Relaxed structures from a DFT study of interstitial Mg at the threading mixed (a+c) dislocation in AlN (P63mc)

They can include metastable forms and reference structures, such as a clean host or a free molecule. Learned potentials proposed many of the starting structures, and made any amorphous part.

The defect in the dipole's cell (Al336MgN336, charge +2), relaxed in r2SCAN:
673
Lattice="18.421 -18.8895 1.8583 18.7425 18.8895 -2.6399 0 0 9.9566" pbc="T T T"
N 13.575 11.762 -1.675
N 22.897 11.662 -1.545
Al 27.473 7.262 -1.415
N 16.724 11.729 -1.444
N 19.84 11.696 -1.414
Al 25.933 9.872 -1.275
N 21.566 14.378 -1.269
N 15.347 14.473 -1.256
N 18.485 14.415 -1.215
Al 24.427 7.221 -1.084
Al 13.51 9.906 -1.132
Al 26.057 4.598 -1.045
Al 15.115 7.185 -0.991
Al 22.875 9.878 -1
Al 24.463 12.531 -1.02
N 20.39 17.1 -0.953
Al 18.262 7.204 -0.879
Al 21.365 7.204 -0.91
Al 16.667 9.898 -0.924
Al 19.793 9.889 -0.883
Al 15.164 12.609 -0.87
N 17.304 17.147 -0.915
Al 16.833 4.508 -0.797
Al 19.953 4.517 -0.77
Al 23.026 4.531 -0.844
Al 18.317 12.588 -0.768
Al 21.416 12.571 -0.812
Al 24.828 1.876 -0.677
Al 27.879 2.051 -0.737
Al 34.511 0.992 -0.589
Al 31.451 1.213 -0.561
Al 18.673 1.818 -0.583
Al 21.756 1.825 -0.607
Al 20.093 15.285 -0.554
Al 29.546 -0.432 -0.48
Al 16.994 15.326 -0.539
Al 26.568 -0.735 -0.39
N 31.843 4.657 -0.321
Al 18.916 18.01 -0.24
Al 9.441 0.453 -0.071
Al 33.403 3.702 -0.073
Al 28.593 -3.453 0.031
N 7.091 4.41 -0.012
Al 6.554 0.78 0.061
Al 3.501 0.87 0.077
N 30.457 -4.307 0.227
Al 13.176 -3.679 0.225
N 28.958 4.671 0.326
N 8.83 7.087 0.302
Al 5.428 3.537 0.394
N 10.373 4.263 0.48
N 27.426 7.27 0.462
N 10.4 9.889 0.458
Al 30.384 -6.214 0.607
N 8.719 -4.657 0.627
Al 8.618 3.428 0.604
N 25.891 9.894 0.608
Al 11.765 -6.362 0.699
Al 30.518 3.919 0.736
Al 7.188 6.198 0.702
N 11.964 7.104 0.66
N 7.172 -7.264 0.786
N 26.045 4.571 0.835
N 24.408 7.22 0.803
N 13.534 9.905 0.787
Al 29.002 6.438 0.879
N 15.131 7.177 0.921
N 22.848 9.894 0.892
N 24.41 12.569 0.866
Al 10.254 -9.005 0.968
Al 10.274 -3.859 0.99
N 32.633 -1.613 1
N 13.677 4.405 0.965
N 23.035 4.517 1.048
Al 10.358 6.11 1.046
N 18.27 7.202 1.024
N 21.362 7.203 0.985
Al 27.465 9.029 1.033
N 16.671 9.91 0.983
N 19.781 9.901 1.015
N 15.17 12.638 1.035
N 27.943 1.968 1.137
N 16.854 4.489 1.11
N 19.97 4.506 1.13
N 18.296 12.612 1.134
N 21.376 12.599 1.083
Al 8.745 -6.403 1.196
N 5.824 -4.569 1.167
Al 32.249 -3.448 1.155
N 24.857 1.849 1.225
Al 11.933 8.946 1.207
N 34.502 1.022 1.314
N 31.462 1.338 1.31
N 12.499 1.609 1.326
N 15.603 1.76 1.31
N 18.696 1.801 1.319
N 21.781 1.809 1.294
Al 25.973 6.363 1.305
N 20.036 15.322 1.342
N 29.551 -0.491 1.372
Al 27.599 3.759 1.398
Al 13.556 6.244 1.424
Al 24.407 8.995 1.369
Al 13.548 11.703 1.407
N 16.948 15.348 1.357
N 7.793 -1.963 1.498
N 20.5 -0.902 1.521
N 23.56 -0.881 1.503
N 26.559 -0.76 1.48
Al 12.158 3.433 1.541
Al 22.922 6.314 1.544
Al 15.089 8.992 1.478
Al 22.917 11.655 1.545
N 4.726 -1.831 1.612
N 11.315 -1.333 1.626
N 14.346 -0.996 1.627
N 17.427 -0.918 1.56
Al 24.596 3.653 1.643
Al 16.717 6.302 1.603
Al 19.839 6.308 1.637
Al 18.232 8.999 1.594
Al 21.336 8.988 1.558
Al 16.719 11.696 1.631
N 22.315 -14.391 1.717
N 19.197 -14.341 1.737
Al 7.388 -3.744 1.727
N 19.221 -3.612 1.741
N 22.292 -3.611 1.712
N 25.33 -3.556 1.732
Al 34.271 -0.808 1.671
Al 15.319 3.577 1.717
Al 19.845 11.676 1.666
Al 15.335 14.422 1.744
N 18.861 18.047 1.657
Al 31.304 -0.531 1.821
N 9.412 0.486 1.791
Al 18.447 3.611 1.775
Al 21.54 3.616 1.751
N 33.377 3.776 1.795
Al 18.489 14.376 1.848
Al 21.564 14.355 1.813
N 16.134 -14.279 1.893
N 20.923 -11.69 1.871
N 24.07 -11.746 1.929
N 22.541 -9.025 1.925
N 20.928 -6.318 1.864
N 24.052 -6.318 1.899
N 16.164 -3.634 1.853
N 6.56 0.821 1.949
Al 23.354 0.934 1.934
Al 26.446 1.053 1.902
Al 18.851 -17.977 1.975
N 17.824 -11.65 1.969
N 25.679 -9.051 2.047
N 19.421 -8.995 1.95
N 17.835 -6.31 1.95
N 27.187 -6.332 2.045
Al 4.404 -3.64 1.988
N 28.41 -3.421 1.994
Al 28.172 -1.509 2.048
Al 14.124 0.832 2.006
N 3.512 0.898 1.974
Al 17.19 0.897 1.985
Al 20.27 0.91 1.969
Al 29.604 1.432 1.954
N 16.335 -8.983 2.121
N 13.148 -3.758 2.091
Al 33.05 1.995 2.086
Al 20.381 17.072 2.121
Al 20.729 -15.296 2.225
N 14.756 -11.615 2.237
N 14.774 -6.341 2.174
Al 18.997 -1.801 2.199
Al 22.063 -1.794 2.169
Al 25.123 -1.736 2.179
Al 11.172 0.522 2.175
Al 17.308 17.112 2.15
Al 17.659 -15.254 2.311
Al 26.85 -4.506 2.312
Al 15.938 -1.824 2.274
Al 9.486 -1.486 2.333
Al 6.348 -1.014 2.284
N 5.448 3.573 2.301
Al 22.465 -12.622 2.426
N 13.263 -8.971 2.437
Al 17.724 -4.507 2.443
Al 20.778 -4.508 2.364
Al 23.844 -4.495 2.384
Al 12.896 -1.968 2.388
Al 3.251 -0.921 2.35
Al 19.367 -12.58 2.453
Al 20.974 -9.905 2.506
Al 19.394 -7.202 2.514
Al 22.488 -7.218 2.48
N 30.436 -6.273 2.495
N 8.635 3.439 2.496
N 30.402 3.709 2.503
Al 16.312 -12.535 2.64
Al 17.894 -9.879 2.612
Al 24.088 -9.946 2.551
Al 25.611 -7.236 2.59
N 11.713 -6.339 2.578
Al 14.712 -4.55 2.644
N 7.217 6.221 2.611
N 11.719 -11.591 2.654
Al 27.231 -9.971 2.748
Al 16.338 -7.202 2.682
Al 8.194 1.594 2.654
Al 5.114 1.744 2.665
Al 2.035 1.803 2.677
N 10.203 -8.988 2.848
N 10.143 -3.654 2.762
Al 31.961 4.62 2.792
N 28.951 6.387 2.754
Al 14.834 -9.851 2.868
Al 28.767 -7.174 2.87
N 27.42 8.997 2.915
Al 13.285 -12.476 3.022
Al 13.293 -7.201 3
N 10.415 6.121 2.968
N 8.687 -6.354 3.075
Al 11.701 -4.548 3.094
Al 30.619 -4.514 3.053
N 32.211 -3.509 3.066
Al 7.097 4.372 3.052
N 11.966 8.96 3.123
N 25.928 6.321 3.19
Al 11.786 -9.84 3.255
N 27.52 3.671 3.265
N 13.582 6.241 3.333
N 24.372 8.974 3.257
N 13.515 11.826 3.313
Al 10.262 -7.237 3.442
N 12.139 3.448 3.432
Al 29.057 4.655 3.417
N 22.888 6.286 3.438
Al 8.799 7.074 3.365
N 15.091 9.023 3.387
N 22.9 11.658 3.433
N 24.548 3.604 3.534
N 16.71 6.3 3.508
N 19.816 6.294 3.537
N 18.224 9.007 3.497
N 21.317 8.982 3.453
Al 10.356 9.885 3.525
N 16.715 11.736 3.539
N 7.284 -3.658 3.591
N 34.227 -0.789 3.563
N 15.299 3.561 3.623
N 21.501 3.584 3.65
Al 10.415 4.288 3.565
Al 27.472 7.262 3.56
N 19.844 11.688 3.564
Al 8.839 -4.617 3.745
N 31.302 -0.587 3.688
N 18.416 3.589 3.678
Al 11.944 7.114 3.719
Al 25.932 9.872 3.703
N 21.586 14.374 3.706
N 15.432 14.495 3.675
N 23.329 0.893 3.838
N 26.439 0.99 3.812
N 29.558 1.306 3.84
Al 13.488 9.933 3.847
N 18.547 14.396 3.751
N 18.854 -17.952 3.874
Al 7.22 -7.246 3.884
N 4.332 -3.593 3.878
Al 28.377 -3.433 3.948
N 28.168 -1.573 3.926
N 14.099 0.799 3.9
N 17.159 0.865 3.885
N 20.238 0.877 3.87
Al 26.056 4.593 3.93
Al 24.427 7.219 3.895
Al 32.651 -1.699 4.047
N 11.152 0.554 4.049
N 33.011 2.034 3.971
Al 13.653 4.447 4.026
Al 15.109 7.194 3.986
Al 22.876 9.876 3.979
Al 24.465 12.53 3.957
N 20.404 17.097 4.024
N 20.741 -15.271 4.127
N 18.966 -1.834 4.098
N 22.046 -1.826 4.072
N 25.135 -1.782 4.086
Al 23.027 4.528 4.136
Al 18.26 7.206 4.099
Al 21.365 7.202 4.069
Al 16.66 9.903 4.055
Al 19.793 9.885 4.096
Al 15.153 12.637 4.093
N 17.329 17.15 4.064
N 17.658 -15.23 4.205
N 15.9 -1.863 4.17
N 9.429 -1.381 4.235
N 6.286 -0.959 4.185
N 3.19 -0.876 4.249
Al 27.922 2.037 4.245
Al 16.831 4.51 4.181
Al 19.953 4.518 4.209
Al 18.325 12.578 4.208
Al 21.419 12.568 4.164
N 19.364 -12.564 4.349
N 22.477 -12.597 4.328
Al 5.842 -4.592 4.265
N 17.686 -4.535 4.336
N 20.761 -4.529 4.265
N 23.863 -4.514 4.294
N 26.913 -4.482 4.262
N 12.877 -2.022 4.266
Al 24.838 1.871 4.314
N 20.969 -9.898 4.405
N 19.371 -7.211 4.41
N 22.484 -7.223 4.383
Al 29.559 -0.526 4.437
Al 34.497 0.978 4.369
Al 31.397 1.211 4.374
Al 12.501 1.675 4.397
Al 15.587 1.791 4.385
Al 18.675 1.82 4.396
Al 21.76 1.825 4.373
Al 17.122 15.32 4.429
Al 20.128 15.282 4.426
N 16.293 -12.516 4.525
N 17.872 -9.874 4.503
N 24.105 -9.931 4.458
N 25.635 -7.219 4.501
N 14.652 -4.586 4.527
N 8.141 1.66 4.544
Al 17.381 -17.038 4.602
N 16.296 -7.216 4.57
Al 7.743 -2.039 4.598
Al 17.413 -0.893 4.639
Al 20.486 -0.885 4.601
Al 23.556 -0.866 4.587
Al 26.613 -0.77 4.579
N 1.982 1.843 4.575
N 5.068 1.791 4.563
N 31.912 4.729 4.648
N 27.261 -9.971 4.664
N 29.879 -4.379 4.695
Al 4.704 -1.864 4.69
Al 11.29 -1.21 4.723
Al 14.335 -0.952 4.704
Al 18.94 18.014 4.741
Al 19.243 -14.37 4.819
Al 22.342 -14.417 4.792
N 14.796 -9.858 4.753
N 28.778 -7.174 4.78
Al 19.212 -3.594 4.823
Al 22.286 -3.592 4.799
Al 25.389 -3.559 4.838
N 13.242 -12.497 4.897
N 13.236 -7.231 4.883
Al 20.919 -6.304 4.941
Al 16.165 -3.606 4.939
Al 9.441 0.453 4.908
Al 33.416 3.707 4.895
Al 16.211 -14.306 4.987
Al 24.068 -11.754 5
Al 20.941 -11.699 4.95
Al 19.435 -8.989 5.032
Al 22.535 -9.02 5.001
Al 17.842 -6.294 5.034
Al 24.025 -6.307 4.968
N 11.617 -4.628 4.961
Al 6.554 0.781 5.039
N 7.093 4.413 4.968
Al 17.867 -11.657 5.056
N 11.738 -9.867 5.136
Al 25.663 -9.039 5.117
Al 27.151 -6.223 5.12
Al 3.5 0.87 5.054
Al 16.367 -8.973 5.209
Al 13.176 -3.678 5.203
Al 14.822 -11.62 5.325
N 10.203 -7.27 5.32
Al 14.797 -6.316 5.268
N 28.939 4.719 5.279
N 8.835 7.097 5.284
Al 5.429 3.538 5.373
N 27.416 7.285 5.44
N 10.412 9.912 5.443
Al 13.31 -8.973 5.531
Al 30.251 -6.146 5.517
N 10.374 4.267 5.459
N 8.722 -4.658 5.604
Al 8.62 3.43 5.583
Al 30.545 4.09 5.628
N 11.966 7.111 5.637
N 25.887 9.9 5.587
Al 11.766 -6.362 5.677
Al 7.192 6.203 5.681
Al 11.783 -11.605 5.752
N 7.173 -7.266 5.763
N 26.042 4.576 5.81
N 24.405 7.222 5.781
N 13.53 9.933 5.76
N 24.408 12.571 5.844
Al 10.252 -9.005 5.945
N 13.678 4.407 5.943
Al 28.994 6.472 5.852
N 15.128 7.185 5.898
N 22.846 9.895 5.87
Al 10.275 -3.86 5.967
Mg 30.069 -2.993 6.034
N 32.687 -1.545 5.985
N 23.043 4.512 6.028
Al 10.361 6.115 6.024
N 18.27 7.203 6.002
N 21.362 7.202 5.964
Al 27.461 9.04 6.013
N 16.67 9.914 5.961
N 19.78 9.903 5.995
N 15.178 12.667 6.001
N 5.831 -4.571 6.144
N 28.041 1.983 6.14
N 16.855 4.491 6.088
N 19.974 4.504 6.108
N 18.295 12.619 6.111
N 21.374 12.601 6.06
Al 8.745 -6.403 6.174
N 29.667 -1.059 6.224
N 24.903 1.831 6.212
Al 11.94 8.955 6.184
N 34.514 1.046 6.276
N 31.399 1.315 6.284
N 12.501 1.61 6.304
N 15.606 1.761 6.288
N 18.704 1.8 6.298
N 21.8 1.804 6.273
Al 25.969 6.368 6.282
Al 24.405 8.997 6.347
N 20.031 15.322 6.323
N 16.935 15.352 6.324
Al 27.6 3.779 6.357
Al 13.557 6.247 6.402
Al 13.546 11.747 6.364
N 17.324 -17.002 6.498
Al 32.867 -3.247 6.492
N 7.796 -1.964 6.476
N 17.436 -0.917 6.538
N 20.522 -0.904 6.501
N 23.611 -0.893 6.484
N 26.713 -0.836 6.487
Al 12.16 3.434 6.519
Al 22.923 6.311 6.522
Al 15.086 9.002 6.453
Al 21.335 8.988 6.537
Al 22.915 11.657 6.523
N 4.732 -1.832 6.59
N 11.318 -1.332 6.605
N 14.35 -0.995 6.605
Al 24.607 3.643 6.621
Al 16.717 6.305 6.581
Al 19.839 6.307 6.616
Al 18.231 8.999 6.573
Al 16.718 11.698 6.604
Al 19.844 11.678 6.645
N 18.861 18.049 6.636
N 22.318 -14.389 6.696
N 19.201 -14.342 6.714
Al 7.392 -3.744 6.705
N 19.241 -3.611 6.721
N 22.348 -3.61 6.7
Al 34.334 -0.75 6.659
Al 15.321 3.577 6.695
Al 21.546 3.613 6.729
N 20.927 -11.687 6.85
N 20.938 -6.315 6.841
N 16.172 -3.632 6.831
N 25.542 -3.592 6.766
Al 31.267 -0.485 6.816
N 9.413 0.486 6.77
Al 18.449 3.611 6.753
N 33.366 3.762 6.766
Al 15.37 14.383 6.833
Al 18.488 14.377 6.845
Al 21.562 14.355 6.796
Al 18.847 -17.979 6.949
N 16.149 -14.275 6.873
N 24.076 -11.739 6.908
N 17.832 -11.646 6.947
N 19.427 -8.991 6.929
N 22.547 -9.018 6.905
N 17.841 -6.306 6.928
N 24.068 -6.318 6.872
N 6.561 0.821 6.927
Al 20.282 0.909 6.946
Al 23.384 0.926 6.911
Al 26.529 1.02 6.86
N 25.695 -9.032 7.026
Al 4.416 -3.641 6.967
Al 14.127 0.833 6.984
N 3.515 0.898 6.952
Al 17.195 0.897 6.963
Al 33.046 1.98 7.041
N 16.344 -8.974 7.098
N 27.237 -6.257 7.053
N 13.151 -3.756 7.069
Al 22.095 -1.793 7.149
Al 25.196 -1.755 7.15
Al 29.752 1.934 7.08
Al 17.307 17.122 7.146
Al 20.38 17.073 7.105
Al 20.731 -15.295 7.203
N 14.779 -11.59 7.209
N 14.778 -6.338 7.151
Al 19.011 -1.8 7.177
Al 11.173 0.522 7.153
Al 17.665 -15.257 7.287
Al 20.809 -4.505 7.341
Al 23.943 -4.496 7.35
Al 15.943 -1.823 7.252
Al 28.254 -1.678 7.284
Al 9.489 -1.487 7.312
Al 6.351 -1.014 7.262
Al 3.26 -0.921 7.328
N 5.449 3.574 7.28
Al 19.372 -12.579 7.431
Al 22.469 -12.618 7.404
N 13.268 -8.964 7.415
Al 17.736 -4.504 7.42
Al 12.899 -1.967 7.366
N 30.388 3.718 7.389
Al 20.979 -9.901 7.484
Al 24.099 -9.934 7.527
Al 19.401 -7.197 7.491
Al 22.502 -7.209 7.459
N 30.451 -6.133 7.477
N 28.899 -3.578 7.549
N 8.637 3.439 7.475
Al 16.32 -12.531 7.615
N 11.728 -11.579 7.635
Al 17.899 -9.875 7.589
Al 25.643 -7.202 7.55
N 11.714 -6.336 7.556
Al 14.716 -4.547 7.621
Al 27.185 -4.46 7.592
Al 8.196 1.594 7.632
Al 5.116 1.745 7.643
N 7.219 6.223 7.59
Al 27.241 -9.956 7.729
Al 16.344 -7.196 7.66
N 10.143 -3.652 7.739
Al 2.039 1.804 7.655
N 28.955 6.383 7.731
Al 14.845 -9.836 7.846
N 10.202 -8.983 7.826
Al 28.817 -7.137 7.841
Al 31.971 4.599 7.779
N 10.417 6.12 7.946
N 27.421 8.998 7.894
Al 13.316 -12.428 8
Al 13.296 -7.196 7.978
Al 7.098 4.372 8.03
N 8.686 -6.351 8.053
Al 11.703 -4.545 8.072
N 11.979 8.95 8.101
Al 11.789 -9.827 8.232
N 32.261 -3.44 8.17
N 27.528 3.686 8.23
N 25.929 6.323 8.168
N 24.372 8.976 8.235
Al 30.513 -4.398 8.306
N 13.585 6.237 8.312
Al 8.803 7.075 8.342
Al 10.262 -7.232 8.42
N 12.139 3.447 8.41
Al 29.059 4.67 8.427
N 22.888 6.288 8.415
N 15.106 9.005 8.363
N 21.317 8.984 8.432
N 34.235 -0.761 8.544
N 24.549 3.608 8.509
Al 10.414 4.287 8.542
N 16.715 6.295 8.485
N 19.818 6.293 8.515
N 18.229 9.005 8.475
Al 10.378 9.883 8.501
N 7.282 -3.657 8.57
N 15.299 3.559 8.601
N 21.502 3.584 8.627
Al 8.839 -4.615 8.725
N 31.271 -0.543 8.677
N 18.417 3.587 8.655
Al 11.946 7.107 8.698
N 20.236 0.876 8.846
N 23.324 0.892 8.811
N 26.427 0.993 8.754
N 29.585 1.402 8.85
N 18.858 -17.949 8.851
Al 7.218 -7.241 8.863
N 4.329 -3.592 8.857
N 14.098 0.798 8.878
N 17.159 0.864 8.862
N 33.029 2.037 8.925
N 22.044 -1.828 9.047
N 25.129 -1.781 9.044
N 11.152 0.553 9.027
Al 13.653 4.444 9.005
N 20.741 -15.27 9.105
N 15.899 -1.864 9.148
N 18.965 -1.836 9.074
Al 32.648 -1.615 9.076
N 17.659 -15.226 9.183
Al 5.84 -4.591 9.245
N 20.765 -4.532 9.238
N 23.882 -4.524 9.247
N 12.877 -2.023 9.244
N 28.183 -1.587 9.152
N 9.428 -1.381 9.214
N 6.285 -0.959 9.164
N 3.188 -0.876 9.228
N 19.363 -12.563 9.327
N 22.477 -12.597 9.306
N 17.687 -4.537 9.313
N 20.97 -9.897 9.383
N 24.107 -9.932 9.434
N 19.372 -7.212 9.388
N 22.49 -7.221 9.364
Al 12.501 1.674 9.375
Al 15.586 1.789 9.363
N 16.287 -12.521 9.503
N 17.87 -9.876 9.482
N 16.295 -7.219 9.549
N 25.643 -7.227 9.461
N 14.651 -4.587 9.504
N 27.039 -4.474 9.506
N 8.141 1.659 9.522
N 5.068 1.79 9.541
Al 17.391 -17.028 9.582
N 27.272 -9.962 9.644
Al 7.742 -2.039 9.577
Al 17.412 -0.894 9.616
Al 20.483 -0.886 9.578
Al 23.548 -0.865 9.561
N 1.983 1.843 9.553
N 14.792 -9.867 9.733
Al 4.703 -1.863 9.67
Al 11.29 -1.21 9.701
Al 14.334 -0.953 9.682
Al 19.244 -14.369 9.797
Al 22.343 -14.417 9.77
N 28.851 -7.146 9.757
Al 19.214 -3.596 9.799
Al 22.292 -3.598 9.763
Al 25.376 -3.547 9.803
N 13.234 -12.519 9.88
Al 20.941 -11.699 9.928
N 13.235 -7.232 9.861
Al 20.921 -6.305 9.918
Al 24.035 -6.308 9.943
N 11.616 -4.628 9.939
Al 16.166 -3.607 9.917
Al 16.204 -14.313 9.963
Al 24.068 -11.755 9.977
Al 17.863 -11.659 10.034
Al 19.434 -8.991 10.01
Al 22.536 -9.021 9.978
Al 17.841 -6.295 10.012
N 11.739 -9.869 10.112
Al 25.662 -9.045 10.092
Al 27.173 -6.308 10.111
Al 16.365 -8.977 10.189
Al 14.797 -6.317 10.247
Al 14.818 -11.629 10.312
N 10.203 -7.27 10.298
Al 13.31 -8.974 10.511
Al 11.784 -11.604 10.734
N 17.331 -16.998 11.478
